First-principles data

- Ge2SiC (Pmm2), at 2.5 GPa: GFN1-xTB (tight binding) N(E) within ~0.4 eV of EF 0.226 states/eV per atom
- Ti2Nb3CrN6 (Cm): WC N(E) within ~0.4 eV of EF 0.494 states/eV per atom, spin polarization P close to the Fermi level 8.32 %, maximum local spin moment 2.236 μ_B
- C6 Mo3 Ta1 W2 (P3m1, No. 156): RPBE N(E) within ~0.4 eV of EF 0.286 states/eV per atom
- Mo3 S8 Ta1 (P-6m2, No. 187), +1.5% uniaxial strain parallel to [0001]: r²SCAN+D3(BJ) N(E) within ~0.4 eV of EF 0.165 states/eV per atom, strain energy Es 0.637 meV/atom, uniaxial tensile stress (negative in compression) 0.712 GPa
- Ta3NbC4 (Pmmm): revPBE N(E) within ~0.4 eV of EF 0.314 states/eV per atom
- Co3 N1 Tl1 (Pm-3m, No. 221), AFM, alternating (111) planes: vdW-DF N(E) within ~0.4 eV of EF 1.199 states/eV per atom, maximum local spin moment 0.760 μ_B, ΔE vs. the FM-initialized calculation 48.77 meV per Co atom
- TaNb2Co3 (P4/mmm), spins alternating (110) planes: DFT (PBEsol) N(E) within ~0.4 eV of EF 1.151 states/eV per atom, maximum local spin moment 1.191 μ_B, ΔE vs. the FM-initialized calculation -14.47 meV per Co atom
- B2 P3 Sc1 (Cmcm, No. 63): DFT (PBEsol) (remark: doubtful) N(E) within ~0.4 eV of EF 0.431 states/eV per atom
- Ta5N6 (P63/mcm): vdW-DF-C09 (remark: doubtful) N(E) within ~0.4 eV of EF 0.272 states/eV per atom
- Mo2 Nb1 S8 W1 (P-6m2, No. 187): GFN1-xTB (tight binding) (remark: doubtful: it relaxed to a cell whose proportions differ from the given one's by over 8%) N(E) within ~0.4 eV of EF 0.245 states/eV per atom, Voigt–Reuss–Hill shear modulus 21.81 GPa, isotropic Young's modulus in the Voigt–Reuss–Hill (VRH) scheme 57.94 GPa, c11 154.1 GPa, c12 40.38 GPa, c13 13.14 GPa
- Al2 Bi1 La3 O9 (P4/mmm, No. 123): LAK (remark: doubtful) N(E) within ~0.4 eV of EF 0.215 states/eV per atom
- Cl1 N2 P1 Ta2 (Pc, No. 7): DFT (r2SCAN) N(E) within ~0.4 eV of EF 0.255 states/eV per atom
- Hf2 Ta1 (P3m1, No. 156): DFT (LDA) N(E) within ~0.4 eV of EF 1.289 states/eV per atom
- TaSiC2 (P3m1), +1% biaxial strain in the (0001) plane: DFT (PBE) (remark: doubtful) N(E) within ~0.4 eV of EF 0.190 states/eV per atom
- Al1 Co2 W1 (Fm-3m, No. 225), AFM, alternating (110) planes: DFT (PBE) N(E) within ~0.4 eV of EF 0.811 states/eV per atom, maximum local spin moment 0.852 μ_B, ΔE vs. the FM-initialized calculation 3.31 meV per Co atom
- Na1 O9 Sb3 (P6/mmm, No. 191), biaxially strained by -2% in the (0001) plane: DFT (PBE) (remark: doubtful) N(E) within ~0.4 eV of EF 0.511 states/eV per atom, strain energy Es 13.92 meV/atom
- Mo1 W1 (R-3m, No. 166): DFT (PBEsol) N(E) within ~0.4 eV of EF 0.569 states/eV per atom, relative energy E_rel (reference: Cmmm ordering) -1.993 meV/atom
- Ge3 Si7 Sn4 (R3m, No. 160): DFT (PBE) N(E) within ~0.4 eV of EF 0.115 states/eV per atom
- Al4 Nb3 Ru8 Ti1 (R-3m, No. 166), biaxially strained by +1.2% in the (0001) plane: MS2 N(E) within ~0.4 eV of EF 0.263 states/eV per atom, strain energy Es 5.605 meV/atom, mean in-plane stress (negative in compression) 5.162 GPa
- Cu1 Se1 (Cmcm, No. 63): DFT (r2SCAN) N(E) within ~0.4 eV of EF 0.352 states/eV per atom
- Pt5 S1 Se6 Te3 (P3m1, No. 156): r²SCAN+rVV10 N(E) within ~0.4 eV of EF 0.319 states/eV per atom
- Mo2 S8 Ta1 W1 (Imm2, No. 44), biaxially strained by +1.2% in the (010) plane: optB88-vdW N(E) within ~0.4 eV of EF 0.208 states/eV per atom
- TaNb5N6 (P-62m): DFT (PBEsol) N(E) within ~0.4 eV of EF 0.202 states/eV per atom
- NaPb3 (P4/mmm): WC N(E) within ~0.4 eV of EF 0.419 states/eV per atom